First-principles data

compound; space group; method; net spin moment [Bohr magnetons per atom]
YCoGa; #62; DFT (PBEsol); 0.00